Computed values

When Ga7As6Bi (space group I-4m2) is calculated with PBEsol (remark: without LO-TO splitting), the highest Γ-point phonon frequency is 267 1/cm.
We ran r2SCAN on orthorhombic Zn3Se2S (space group Cmc21) and found that its volume is 21.6 Å³ per atom.
We ran r2SCAN on Zn3CoN (space group P4/mmm) and found that its net spin moment is 0.17 μB per atom.
We ran BLYP on orthorhombic Al5Cu3 (space group Fmm2) (fixed Ag3Al5 cell) and found that its DOS within ~0.2 eV of EF is 0.388 states/eV per atom.